NaBS₂ [R3̄c], Be-for-B substitution (Be(B)), defect formation energy minimized over growth conditions / r2SCAN with HSE06 band edges / formation energy (EF = Eg/2) 0.31 eV
SrSi₇N₁₀ [Pc], S-for-N substitution (S(N)), Wyckoff position 2a at (0.2, 0.16, 0.33), chemical potentials most favourable to the defect / r2SCAN with HSE06 band edges / formation energy (EF = Eg/2) 2.39 eV
BiTeI [P21/m], interstitial H, in the growth that favours it most / r2SCAN+rVV10 with HSE06 band edges (remark: further charges may be stable) / formation energy (EF = Eg/2) 1.67 eV
WS2 [P-6m2], N on S's site, site 2h at 1/3 2/3 0.08, in the growth that favours it most / r2SCAN+rVV10 with HSE06 band edges (remark: further charges may be stable) / formation energy (EF = Eg/2) 0.91 eV
monoclinic Ga₂O₃, Mo-for-Ga substitution (Mo(Ga)), Wyckoff position 4i (0.09, 0, 0.29), at the chemical potential limit that most favours the defect / r2SCAN with HSE06 band edges (remark: further charges may be stable) / formation energy (EF = Eg/2) 0.01 eV
MgZn₄O₅ (magnesium zinc oxide) [P3m1], F-for-O substitution (F(O)), Wyckoff position 1b at (1/3, 2/3, 0.22), growth conditions that minimize the defect formation energy / r2SCAN with HSE06 band edges / formation energy (EF = Eg/2) -0.19 eV
Ge4SeS3 [P-1], As on Ge's site, site 2i at 0.11 0.25 0.12, in the growth that favours it most / r2SCAN+rVV10 with HSE06 band edges / formation energy (EF = Eg/2) 1.13 eV
InSiTe₃ [C2/m], Si-site vacancy (V(Si)), defect formation energy minimized over growth conditions / r2SCAN+rVV10 with HSE06 band edges (remark: further charges may be stable) / formation energy (EF = Eg/2) 1.13 eV